gaseous Co(CF3)(CO)3⁻, doublet, anion of: tricarbonyl(trifluoromethyl)cobalt
functional: ωB97X-D3(BJ)
minimum Hirshfeld spin population on a single CO ligand: -0.01
highest spin population of a single coordinated CO from Hirshfeld analysis: 0.09